{"formula": "NbO2 (103) surface", "sg": "No. 141", "xc": "r2SCAN meta-GGA", "surface energy [J/m2]": 1.2}
{"formula": "MnFe6Si (211) surface", "sg": "No. 200", "xc": "r2SCAN meta-GGA", "surface energy [J/m2]": 2.0}
{"formula": "Si2O3Se (010) surface", "sg": "No. 8", "xc": "r²SCAN+rVV10", "surface energy [J/m2]": 1.6}
{"formula": "Ca2PdO3 (121) surface", "sg": "No. 71", "xc": "r2SCAN meta-GGA", "surface energy [J/m2]": 1.1}
{"formula": "Lu5Cu4Zr10N20 (001) surface", "sg": "No. 12", "xc": "r2SCAN meta-GGA", "surface energy [J/m2]": 1.0}
{"formula": "Cd3ZnS4", "sg": "P-43m", "case": "(100) surface", "xc": "r2SCAN meta-GGA", "surface energy [J/m2]": 0.7}
{"formula": "Ce4FeCo3Si4 (001) surface", "sg": "No. 111", "xc": "r2SCAN meta-GGA", "surface energy [J/m2]": 0.6}
{"formula": "RbAlAs2S5 (11-1) surface", "sg": "No. 1", "xc": "r2SCAN meta-GGA", "surface energy [J/m2]": 0.3}
{"formula": "La5Al3Ti3O18 (01-13) surface", "sg": "No. 143", "xc": "r2SCAN meta-GGA", "surface energy [J/m2]": 1.3}
{"formula": "Ba7Bi3 (101) surface", "sg": "No. 139", "xc": "r²SCAN+rVV10", "surface energy [J/m2]": 0.4}
{"formula": "ScTe3 (0001) surface", "sg": "No. 164", "xc": "r²SCAN+D4", "surface energy [J/m2]": 0.1}
{"formula": "Tl3AgI4", "sg": "Pmmn", "case": "(103) surface", "xc": "r²SCAN+rVV10", "surface energy [J/m2]": 0.2}